compound & functional & nearest-neighbour distance to Os at the foot of the step [angstrom] & Bader net atomic charge at the bottom of the step [e] & magnitude of the Hirshfeld spin moment at the step's foot [Bohr magnetons] \\
\hline
adsorbed Ir monomer at a type-B step (triangular microfacet) on Os(0001) & r2SCAN+rVV10 & 2.51 & -0.35 & 0.00 \\